{"compound": "cubic barium stannate", "space_group": "Pm-3m", "method": "HSEsol", "calculated band gap [eV]": 2.9, "measured": "band gap 3.1 eV (perovskite)"}
{"compound": "calcium imide", "space_group": "Pnma", "system": "start: HSE06", "method": "G0W0@HSE06", "least direct gap by G0W0 from HSE06 [eV]": 4.64, "excess of the least direct gap over the band gap by G0W0 from HSE06 [eV]": 0.04}
{"compound": "Ag2Na5Nb4O8", "space_group": "P-3m1", "method": "r2SCAN", "net magnetic moment [μB/atom]": 0.0}
{"compound": "Cs2H5Rh", "space_group": "Fmm2", "method": "r2SCAN", "calculated least direct gap [eV]": 1.89}
{"compound": "Bi2FeSe4", "space_group": "C2/m", "method": "r2SCAN", "largest atomic moment [μB]": 3.42, "magnetisation [T]": 0.00, "lead of parallel spins over the best other order [meV per magnetic atom]": -24}
{"compound": "TlHgF3", "space_group": "Pnma", "method": "HSE06", "calculated band gap [eV]": 3.9}
{"compound": "N2TaTi", "space_group": "P63/mmc", "method": "PBE", "bulk modulus [GPa]": 304}
{"compound": "Zr2IBr3", "space_group": "Pm", "method": "HSE06", "calculated band gap [eV]": 1.1}